crystal & theory & remark & valence band step from CuAlSe2 to CuBr [eV] & conduction band step from CuAlSe2 to CuBr [eV] \\
\hline
CuBr(110)/CuAlSe2(110) & r2SCAN+rVV10 with dielectric-dependent hybrid r2SCAN band edges & this method missed its lab check & -0.27 & -0.15 \\